Within perturbation theory (r²SCAN), ScYTe₂Se₂ in P1̄ (temperature: 600, bands: hse06, carriers: electrons, doping: 19) is found to have an electronic relative permittivity ε_el provided to AMSET of 17.3. Within perturbation theory (r²SCAN), La₂CaC₆ in P2₁/c (temperature: 900, bands: hse06, carriers: electrons, doping: 19) is found to have an electronic relative permittivity ε_el provided to AMSET of 8.0.